Computed values

Q: What does r²SCAN give for O-vacancy defect near the interface between Al2O3 and GaN(0001) (Al2O3/GaN interface #1 (Ga-polar, (0001)), 4.8 Å on the amorphous Al2O3 side, bonded to 3 Al) (remark: one site in one model; shallow levels aren't counted; a lower structure may be missing)?
A: The charge state with minimum formation energy at the GaN VBM is 2 e and the lowest-energy charge state with the Fermi level at the GaN CBM is 0.00 e.

Q: What does HISS give for a Ga dangling bond (backed by three N) with added O near the interface of SiO2 on the polar faces of GaN (depth 0.6 Å in the GaN, Ga-polar (0001) face against SiO2, interface 1) (remark: one site in one model; shallow levels aren't counted; a lower structure may be missing; the passivant also bonds to other atoms; a nearby site is lower; a lower state of another sort isn't counted)?
A: The charge state with minimum formation energy at the GaN VBM is 1 e and the lowest-energy charge state with the Fermi level at the GaN CBM is -1 e.